Mo$_{5}$NbW$_{4}$ (P4/mmm, no. 123) by PBEsol (remark: doubtful) => DOS near E$_{F}$ (about ±0.2 eV) 0.602 states/eV per atom
AlAs$_{4}$GaIn$_{2}$ (R3m, no. 160) by r2SCAN => a 4.162 Å, unit-cell parameter c 40.95 Å, calculated density 5.076 g/cm³, ⟨d$_{NN}$⟩ 2.516 Å
TiReSe₄ (#164) by rev-vdW-DF2 => formation energy per atom -0.56 eV per atom
CGe$_{5}$Si$_{4}$ (Imm2, no. 44), under biaxial strain of -1.5% in the (001) plane by r2SCAN => a 3.701 Å, b-axis length 3.745 Å, unit-cell parameter c 27.14 Å, calculated density 4.303 g/cm³, ⟨d$_{NN}$⟩ 2.273 Å, shortest Ge–neighbor distance in the first coordination shell 2.166 Å